Crystal  Space group  System  Functional  Remark  Isotropic component of the aluminum-27 hyperfine interaction [MHz]  ²⁷Al anisotropic hyperfine constant b (A∥ = a + 2b) [MHz]
AlN  -  vacancy–Ca defect pair (V<sub>N</sub>–Ca<sub>Al</sub>), charge +1, spin 1/2, about Cs symmetry, nucleus: Al with 3 N at 1.82 to 1.85 Å, with the most spin, mean of 2 alike  PBEsol on HSE06 geometries  the isotropic part lacks core polarization  96.4  15.8
alpha-Al<sub>2</sub>O<sub>3</sub>  R-3c  C–C defect pair (C<sub>O</sub>–C<sub>Al</sub>), charge 0, spin 1/2, about C1 symmetry, nucleus: Al with 5 O at 1.83 to 1.98 Å and 1 C at 2.23 Å, 2.23 Å from the atom with the most spin  PBEsol on HSE06 geometries  the isotropic part lacks core polarization  21.1  4.37